{"compound": "Cs4MgCdSi2", "space_group": "C2/m", "method": "PET-MAD-S 1.6+D3(BJ) (machine-learned potential)", "bulk modulus [GPa]": 15}